rock-salt InN(110) surface, thickness t = 8.2 Å; r2SCAN meta-GGA; surface energy per unit area: 1.9 J/m2
Sc3C2F(11-20) surface in P-3m1, thickness t = 6.6 Å; DFT (PBEsol); surface energy per unit area: 2.1 J/m2